Calculated properties

crystal; case; functional; remark; ¹⁷O quadrupolar coupling constant C_Q [MHz]
amorphous InGaZnO4 cooled from the melt at 3 K/ps; "O atom (bonded to 2 In and 1 Ga; to 2 In, 1 Ga and 1 Zn without the defect; 2.96 Å from the defect) at interstitial H (charge -1; as H on metal; nearest metals Zn at 1.5 Å, Ga at 2.5 Å, Ga at 2.7 Å, In at 2.9 Å and Ga at 3.0 Å)"; LAK on r2SCAN geometries; "such values missed their lab check; a learned potential made the glass; usually not the lowest form at this charge; includes a lasting rearrangement of the glass"; 4.41